Calculated properties

* free-standing (110) film of 10 cation layers cut from zinc blende (F-43m) ZnO, indexed using lattice parameters 4.5, 4.5 and 4.5 Å, 2×2 simulation cell, 3 H2O per 58 Å² added to each of the two surfaces: PBEsol on r2SCAN+rVV10 geometries (remark: not checked against measurements; sensitive to the arrangement of H) abs(E_vac(top face) − E_vac(bottom face)) 0.00 eV